Calculated properties

r2SCAN gives MnIr2 (space group Pnma) (remark: metallic, and in good metals electrons carry most of the heat) a B/G of 1.92, a longitudinal sound velocity of 4.91 km/s, a speed of sound (transverse waves) of 2.72 km/s, a mean sound velocity vm of 3.03 km/s, a Debye temperature (ΘD) of 376 K and a glass limit of κ_lat of 1.0 W m⁻¹ K⁻¹.
r2SCAN+rVV10 gives monoclinic C₇H₁₅NO₅ (space group P2₁) an electron effective mass m* of 3.80 m0.
r2SCAN predicts that orthorhombic LaYRhCu (space group Amm2) has a ΔEf of -0.52 eV per atom.
r2SCAN gives tetragonal Ca₃Mg₄ (space group I4/mmm) an optical reflectivity R at 450 nm of 77 %, an optical reflectivity R at 550 nm of 77 %, an optical reflectivity R at 633 nm of 76 % and an optical reflectivity R at 650 nm of 75 %.